First-principles data

SnZnO2 in Cm, #8, under 12 GPa pressure by GGA-PBEsol -> enthalpy relative to the R-3m phase -155.0 meV/atom
Mg3ZnS4 in P4/mmm, at 6 GPa by r2SCAN+D4 (remark: doubtful: it includes the strain energy of another functional's geometry) -> enthalpy relative to the R-3m phase -1.94 meV/atom